| formula | symmetry | system | functional | remark | result |
|---|---|---|---|---|---|
| monoclinic Ge₃SO₆ | P2₁/m | - | HSE06@PBE | - | calculated E_gap 4.22 eV |
| tetragonal MnFe₄ | I4/mmm | - | WC | doubtful | density of states N(E) averaged over approximately EF ± 0.2 eV 0.921 states/eV per atom; spin polarization near the Fermi level 10.16 %; maximum spin magnetic moment on a single atom 2.393 μB |
| hexagonal silica | P6₂22 | - | BKS (force field) | - | E − E(C2221) -56.48 meV/atom |
| monoclinic TaNb₂AsO₁₀ | Pm | -3% strain along [010], no Poisson relaxation | SCAN | - | electron band mass 0.77 mₑ |
| B2 CuZr | - | -1.6% [110] uniaxial strain | MACE-MPA-0 (machine-learned potential) | - | V/N 17.4 Å3/atom |
| cubic cesium lithium chromate | F-43m | - | DFT (PBE) | - | crystal density 3.051 g/cc; ⟨dNN⟩ 1.944 Å; unit cell dimension a 8.228 Å; ⟨dNN⟩ (Cr site, 4-fold coordination) 1.652 Å |
| Er3MnCo5 | R-3 | - | DFT (PBE) | - | formation energy from the elements -0.04 eV per atom |
| trigonal Na₂MnF₆ | P-3m1 | - | PBE+U | - | V/N 13.7 Å3/atom |